Calculated properties

Zr<sub>2</sub>CuSb<sub>3</sub> in No. 115 | r²SCAN | states at the Fermi level 0.45 per eV per atom
FePt in C2/m | r²SCAN | states at the Fermi level 0.65 per eV per atom
CaAg in No. 221 | r²SCAN | states at the Fermi level 0.78 per eV per atom
Ba<sub>6</sub>IrIn<sub>2</sub> in No. 14 | r²SCAN | states at the Fermi level 0.40 per eV per atom
PdAu<sub>2</sub>Zn<sub>2</sub> in No. 166 | r²SCAN | states at the Fermi level 0.21 per eV per atom
V<sub>2</sub>Rh<sub>3</sub>Ir<sub>3</sub> in No. 47 | r²SCAN | states at the Fermi level 0.45 per eV per atom
La2RhIr in P21/m | r²SCAN | states at the Fermi level 0.32 per eV per atom
Sr<sub>2</sub>Cu<sub>2</sub>O<sub>5</sub> in No. 55 | r²SCAN | states at the Fermi level 0.24 per eV per atom
LaMg<sub>2</sub>Ni<sub>9</sub> in No. 166 | r²SCAN | states at the Fermi level 0.67 per eV per atom
HfTaCAs in No. 164 | r²SCAN | states at the Fermi level 0.15 per eV per atom
BaAu<sub>2</sub>GaGe in No. 129 | r²SCAN | states at the Fermi level 0.45 per eV per atom
Sc<sub>4</sub>Pd<sub>2</sub>AgGa in No. 166 | r²SCAN | states at the Fermi level 0.59 per eV per atom
Pd<sub>8</sub>Zn<sub>3</sub>P<sub>2</sub> in No. 65 | r²SCAN | states at the Fermi level 0.23 per eV per atom
Sr<sub>2</sub>CuAu<sub>4</sub>Ga<sub>3</sub> in No. 115 | r²SCAN | states at the Fermi level 0.44 per eV per atom
Sc<sub>3</sub>As<sub>2</sub>Se in No. 71 | r²SCAN | states at the Fermi level 0.30 per eV per atom
AgCuS2 in Pmmm | r²SCAN | states at the Fermi level 0.41 per eV per atom